Simulation summary

## MoRe2Ti (space group Fm-3m, no. 225), biaxial ε∥ = -3%, (110) plane
DFT-PBE results
volume: 14.7 Å³ per atom

## ordered GaP0.5As0.5 (space group P-4m2, no. 115), biaxial ε∥ = +0.5%, (100) plane
DFT-PBEsol results
remark: doubtful
static dielectric constant: 14.2

## Al4PAsSb2 (space group Cm)
HSE06@PBE results
calculated smallest direct gap: 1.063 eV

## Pb4SSeTe2 (space group Pmm2, no. 25)
PET-OMat-S (machine-learned potential) results
volume: 32.1 Å³ per atom